We ran r²SCAN on La2RhIn8 (P4/mmm) and found that its bandwidth of hyperbolic dispersion is 0.00 eV and its mean ε2 over 800–2500 nm (interband only, no Drude term) is 41. When PdPt7Bi2As2 (I4/mmm) is calculated with r²SCAN, the D(EF) with spin-orbit interaction is 0.54 per eV per atom. We ran r2SCAN+U shifted to the HSE06 gap on KFe(SeO4)2 (C2/m) and found that its direct absorption onset at α = 1 μm⁻¹ is 4.11 eV, its calculated optical absorption onset relative to Eg is 0.26 eV, its direct absorption onset at α = 10 μm⁻¹ is 4.32 eV, its direct optical absorption coefficient α at λ = 589 nm is 0.00 per μm and its theoretical maximum power conversion efficiency of a 0.5 μm thick solar cell from direct absorption is 0.0 %. When Y2Ni16Al (R3m) is calculated with r²SCAN, the bulk modulus K is 172 GPa. When Sm3ReO8 (P2_1/c) is calculated with r²SCAN, the Sm 5d orbital occupancy per atom is 1.2, the VBM-referenced center of mass of the occupied Sm 5d partial DOS is -2.34 eV, the Re 5d orbital occupancy per atom is 3.8, the VBM-referenced center of mass of the occupied Re 5d partial DOS is -5.28 eV, the O 2p orbital occupancy per atom is 4.8 and the VBM-referenced center of mass of the occupied O 2p partial DOS is -2.10 eV. We ran r2SCAN+rVV10 shifted to the HSE06 gap on Cs3Ca2At2Br5 (I4/mmm) and found that its ordinary refractive index at 589 nm is 1.84 and its index of refraction for c-polarized light (589 nm) is 1.86. We ran r²SCAN on Sc3Cu2Ag (P4/mmm) and found that its Fermi-level DOS projected onto Sc 3d orbitals (per eV per Sc atom) is 0.83, its Fermi-level DOS projected onto Cu 3d orbitals (per eV per Cu atom) is 0.11 and its Fermi-level DOS projected onto Ag 4d orbitals (per eV per Ag atom) is 0.057. When Na3PtPu3S8 (R-3m) is calculated with r²SCAN, the total magnetic moment per atom is 1.00 μB/atom.